Simulation summary

According to TASK, Cs2CuAuCl2Br4 (space group I4/mmm) (-1% uniaxial strain along [100]) has a calculated minimum direct band gap of 0.694 eV. According to rigid-ion Morse (force field), Ge2SnSiO8 (space group Pmmm) (+1% uniaxial strain along [001]) has a mean atomic volume of 9.8 Å^3/atom. At the r2SCAN level, In₂Ga₅P₆Sb (space group R3m) (biaxial ε∥ = +0.75%, (0001) plane) shows a mean atomic volume of 23.2 Å^3/atom. At the PET-OMat-S (machine-learned potential) level, ScNbRuIn (space group P4mm) shows a mean atomic volume of 19.0 Å^3/atom.